First-principles data

slab model of the orthorhombic Pca21 HfO2 (001) surface (free-standing, 3 cation layers), polarization along the c axis, (1×2) surface cell, 1 O²⁻ added to the positive side and 1 removed from the negative side per 52 Å²
functional: r2SCAN+rVV10
remark: not checked against measurements; the bare film is only metastable; it may have no barrier to the lower form; only metastable
E(film with charges on its faces) − E(bare film), per charge pair: -2.078 eV
IE shift vs. bare film (from bulk E_v, avg. of both faces): 0.60 eV